DFT results

crystal  symmetry  system  functional  remark  net magnetic moment [μB per atom]
Sc2MnNiO6(010) surface  P21/c  8.0 Å film  HISS  not the ground state  0.5
MgAgAs-type ErNiSb  -  -  r²SCAN  -  1.0
Ti3Au5  P4/mmm  (110) surface, 12.0 Å film  r²SCAN  -  0.4
Sc2FePt(110) surface  P4/mmm  9.0 Å film  r²SCAN  -  0.5
KOsOBr4  C2/m  -  rVV10  -  0.1
MgLaYAl  -  (110)-oriented film, about 8 Å thick, with Ce for the outermost La  PBEsol+SOC  -  0.2
TbIr2Si2  I4/mmm  -  HISS  -  1.2
VRu3Si2(110) surface  P4/mmm  8.2 Å film  GGA-PBEsol  -  0.0
PuNiC2  Amm2  (010) surface, 6.8 Å film  r²SCAN  doubtful: the cell isn't fully relaxed  1.4
Ti5Zn4Al  P4/mmm  -  GGA-PBEsol  doubtful  0.1
L12 CoPt3(111) surface  -  8.8 Å film  optB88-vdW  -  0.7
Mg2TiAu3  P4/mmm  -  HSE06  -  0.2
FeCo6Ga5  Cmmm  -  GGA-PBEsol  -  0.5
Ni5In  Cmmm  -  LDA  -  0.1
HfVAu4(110) surface  P4/mmm  7.4 Å film  r²SCAN  -  0.4
BaCaMn2O5  P4/mmm  -  GGA-PBEsol  not the ground state  0.9